{"compound": "Ba3V2O3S4", "space_group": "#173", "system": "niobium at the vanadium position (Nb_V) (3-fold site), 1 in 4", "method": "DFT-PBEsol", "electronic density of states near the Fermi level (within about 0.4 eV) [states/eV per atom]": 0.262, "degree of spin polarisation around EF [%]": 71.05, "total spin moment per cell [μB]": 3.501, "maximum local spin moment [μB]": 1.510}
{"compound": "PtPd3Au2", "space_group": "P4/mmm", "system": "neutral Pt-on-Au antisite, 24-atom cell", "method": "DFT-HSE06", "electronic density of states near the Fermi level (within about 0.4 eV) [states/eV per atom]": 0.812}
{"compound": "Ir6Cu6Al11Ga", "space_group": "#8", "system": "far pair", "method": "DFT-HSE06", "electronic density of states near the Fermi level (within about 0.4 eV) [states/eV per atom]": 0.067}
{"compound": "Ti4MoRu3", "space_group": "P4/mmm", "method": "DFT-HSE06", "electronic density of states near the Fermi level (within about 0.4 eV) [states/eV per atom]": 0.449}
{"compound": "AgSeO3", "system": "neutral oxygen vacancy (V_O) (3-fold site) in a sheet, 20-atom cell", "method": "TM", "electronic density of states near the Fermi level (within about 0.4 eV) [states/eV per atom]": 0.349}
{"compound": "Ni5AuAgIn5", "space_group": "#8", "system": "copper at the nickel position (Cu_Ni) (site 1 of 3), 1 in 15", "method": "r²SCAN+rVV10", "electronic density of states near the Fermi level (within about 0.4 eV) [states/eV per atom]": 0.464}
{"compound": "Ru4Zn2GaGe", "space_group": "#123", "method": "DFT-r2SCAN", "electronic density of states near the Fermi level (within about 0.4 eV) [states/eV per atom]": 0.970}
{"compound": "RbAgInCl6", "space_group": "#5", "method": "HISS", "remark": "doubtful: the average over energy may be far from the value at the Fermi level itself, and can even change the other way", "electronic density of states near the Fermi level (within about 0.4 eV) [states/eV per atom]": 0.309}